DFT results

Task: estimate the r2SCAN result for ZrV2N (Cmmm, no. 65).
Answer: first-shell Zr bond distance (max.) 2.289 Å

Q: What does r2SCAN give for Ba2YZrO6 (C2/m) (at 20 GPa)?
A: The first-shell Zr bond distance (max.) is 2.037 Å and the volume change is -11.88 %.

Q: What does r2SCAN give for ZrPdSi (Pnma, no. 62) (biaxial ε∥ = +1.5%, (001) plane)?
A: The first-shell Zr bond distance (max.) is 3.520 Å and the strain component in the direction normal to (001) is -1.006 %.

Task: estimate the r2SCAN result for HfZrTi6N8 (Fmmm, no. 69).
Answer: first-shell Zr bond distance (max.) 2.218 Å

Q: What does r2SCAN give for Sc2HfZr2Co2 (P1, no. 1) (uniaxial strain ε = +1% along [100])?
A: The first-shell Zr bond distance (max.) is 2.786 Å and the mean ε_trans is -0.327 %.

Q: What does r2SCAN give for ZrTa2Mo2C5 (C2/m, no. 12) (biaxial ε∥ = +1%, (100) plane)?
A: The first-shell Zr bond distance (max.) is 2.314 Å and the strain component in the direction normal to (100) is -0.557 %.

Q: What does r2SCAN give for Zr2Te (Cmcm, no. 63) (biaxial ε∥ = -1.5%, (010) plane)?
A: The first-shell Zr bond distance (max.) is 3.201 Å and the strain component in the direction normal to (010) is 1.227 %.

Task: estimate the r2SCAN result for Zr2S3 (C2/m, no. 12) (uniaxial strain ε = -0.75% along [100]).
Answer: first-shell Zr bond distance (max.) 2.634 Å and mean ε_trans 0.203 %

Q: What does r2SCAN+D3(BJ) give for ZrSeTe (C2/m, no. 12) (uniaxial strain ε = +1.6% along [010])?
A: The first-shell Zr bond distance (max.) is 2.928 Å and the mean ε_trans is -0.318 %.

Task: estimate the HSE06 result for Cs2Cu2ZrTe4 (C222, no. 21) (biaxial ε∥ = -2.25%, (001) plane).
Answer: first-shell Zr bond distance (max.) 2.719 Å and strain component in the direction normal to (001) 1.175 %

Q: What does r2SCAN give for ZrTa3C4 (C2/m) (-0.8% uniaxial strain along [100])?
A: The first-shell Zr bond distance (max.) is 2.303 Å and the mean ε_trans is 0.203 %.

Task: estimate the r2SCAN result for Zr2TaNbGe2 (Immm, no. 71) (biaxial ε∥ = +1.2%, (001) plane).
Answer: first-shell Zr bond distance (max.) 2.835 Å and strain component in the direction normal to (001) -0.640 %